Crystal  System  Theory  Remark  E_TS − E(separated reactants) [eV]  Activation barrier relative to the adsorbed state [eV]  ΔE_TS = E_TS(with inhibitor) − E_TS(without inhibitor), best site on each surface [eV]  ΔE_r for forming the adsorbed products from the non-interacting reactants [eV]  ΔE_rxn (separated reactants → separated products) [eV]
amorphous Si3N4 with 4.3 NH2 and 4.3 NH per nm²  reaction N-H* + RuCp2 → N-Ru(C5H5)* + CpH (RuCp2 = bis(cyclopentadienyl)ruthenium) at a full inhibitor layer of acetic acid (bound by AcOH + NH2* → C2H3O2* + NH3; 4.3 per nm²), less one molecule per cell,, 1.16 nm² cell  r²SCAN+rVV10  not checked against measurements; its edge-sharing tetrahedra may be unusually reactive; one patch of a glass that a learned potential made; the slab has a lower form  2.55  3.40  0.79  1.82  2.37